Calculated properties

When Na2ScTiS4 in P2/m is calculated with DFT-r2SCAN, the total magnetic moment per atom is 0.00 Bohr magnetons per atom.
When TlZnPuS3 in Cmcm, #63 is calculated with r2SCAN+rVV10, the magnetic moment on the plutonium atom is 4.73 Bohr magnetons.
When Rb4Zr6CCl18 in C2/m, #12 is calculated with r2SCAN+rVV10, the centroid of the occupied Cl 3p PDOS (E_VBM = 0) is -3.96 eV.
We ran DFT-r2SCAN on ZrB in Pnma and found that its Zr 4d PDOS per atom integrated over occupied states is 2.9, its Zr 4d-band center vs. E_F (occupied states) is -1.87 eV, its B 2p PDOS per atom integrated over occupied states is 2.5 and its B 2p-band center vs. E_F (occupied states) is -2.92 eV.
When Na2Fe(HPO3)2 in Pnma, #62 is calculated with r2SCAN+U, the asymptotic Curie temperature is -15 K.
We ran DFT-HSE06 on LaMoN3 in P4mm, #99 and found that its calculated band gap is 0.00 eV.
We ran r2SCAN+rVV10 on C5H7Cl3O in P21/c and found that its mean Bader basin volume V_Bader of C is 8.5 Å3, its mean Bader basin volume V_Bader of H is 6.3 Å3, its mean Bader basin volume V_Bader of O is 17.3 Å3 and its mean Bader basin volume V_Bader of Cl is 28.5 Å3.
When TlCo2SnCl8 in R-3, #148 is calculated with r2SCAN+U+rVV10, the volume per atom is 25.5 Å3/atom.
We ran r2SCAN+rVV10 shifted to the HSE06 gap on C24H20N6O2 in P-1, #2 and found that its long-wavelength index of refraction is 1.85, its clamped-ion dielectric permittivity ε(∞) is 3.43, its refractive index at a wavelength of 589 nm is 1.92, its double refraction at long wavelengths is 0.432, its birefringence at a wavelength of 589 nm is 0.494 and its V_d is 16.
When Ba2IrO4 in P21/c, #14 is calculated with DFT-r2SCAN, the volume per atom is 18.3 Å3/atom.
When Sc2NiP in Amm2, #38 is calculated with DFT-r2SCAN, the intensity reflection coefficient at 450 nm is 47 %, the intensity reflection coefficient at 550 nm is 48 %, the intensity reflection coefficient at 633 nm is 50 % and the intensity reflection coefficient at 650 nm is 49 %.
We ran DFT-r2SCAN on FePd6Pt5 in Immm and found that its d_NN(Pd–Pt) is 2.69 Å, its d_NN(Fe–Pd) is 2.70 Å and its smallest platinum–platinum separation d_min is 2.71 Å.